Formula & Symmetry & System & Functional & Result & measured \\
\hline
face-centered cubic Er & - & uniaxial [001] strain of +1.6%, laterally clamped & r2SCAN+D4 & density of states within about 0.2 eV of the Fermi level 5.004 states/eV per atom; spin polarisation near the Fermi level -70.15 %; largest spin moment on one atom 2.685 μB & unstrained Er (phase not stated): ordered moment 9 μB (for Er, 4.2 K, neutron diffraction) \\
hexagonal NiC$_6$ & P6/mmm & - & GFN1-xTB (tight binding) & lowest optical phonon at the zone centre (negative if imaginary) -93.39 cm⁻¹ & - \\
trigonal TiCrAlC & P3m1 & -1.5% [0001] uniaxial strain & SevenNet-0 (machine-learned potential) & volume 12 Å³ per atom & - \\
tetragonal Sr$_2$ZrRuO$_6$ & I4/m & ε$_{biax}$ = +3.6% in the (001) plane, all other strains zero & r²SCAN & magnetic moment 0.2 μB per atom & - \\